Task: estimate the r²SCAN+D3(BJ)-ATM result for a sheet of ThOI2 in R3m (1 layer).
Answer: ionization potential 6.08 eV

Q: What does PET-OMat-S (machine-learned potential) give for Sn2Co4YGe4 in I-42m?
A: The shear modulus (Hill average) is 58.57 GPa, the Young's modulus (Hill average) is 150.8 GPa, the elastic constant C11 is 223.1 GPa, the elastic constant C12 is 46.98 GPa, the elastic constant C13 is 77.34 GPa and the elastic constant C33 is 215.6 GPa.